formula & symmetry & case & method & remark & calculated band gap [eV] \\
\hline
Zr$_3$RuO & Cmcm, orthorhombic & (110) surface plane, d$_{slab}$ = 6.3 Å & HSE12 & - & 0.00 \\
monoclinic ReS5SeTa2 & Cm, no. 8 & two-dimensional (2D) nanosheet, 1 layer & HISS+SOC & - & 0.00 \\
CaLaCuGa & - & thin (110)-oriented layer, ~10 Å thick, outermost Ca replaced by Mg & HSE06 & - & 0.00 \\
MgPb$_2$HgSe$_4$ & I$\bar{4}$2m, tetragonal & - & HSE06 & - & 1.13 \\
BaSrBi$_2$O$_6$ & Cm, monoclinic & - & HSE06 & - & 1.08 \\
W$_2$IrRh & - & thin (110)-oriented layer, ~8 Å thick, outermost Rh replaced by Co & r²SCAN & doubtful: the cell isn't fully relaxed & 0.00 \\
Mn$_3$Rh & - & thin (111)-oriented layer, thickness ≈ 8 Å & HSE06 & - & 0.00 \\
IrRh$_2$Ni$_2$Al$_5$ & R3m, rhombohedral & (11$\bar{2}$0) surface plane, d$_{slab}$ = 6.2 Å & HSE06 & - & 0.00 \\
scheelite-type RbO$_4$I & - & (001) surface plane, d$_{slab}$ = 9.7 Å & HSEsol & - & 4.79 \\
SrScP & P4/nmm & (100) surface, 16.6 Å film & HSE06 & - & 0.00 \\
NaCl-type plutonium bismuthide & - & - & HSE06 & not the ground state & 0.00 \\
BaMgAu & P4/nmm, tetragonal & - & HSE06 & - & 0.00 \\